{"formula": "Ca₃Mn₂N₄", "sg": "Pnna", "xc": "r²SCAN", "Neel temperature [K]": 104, "mean field temperature [K]": 550, "Curie Weiss temperature [K]": -646}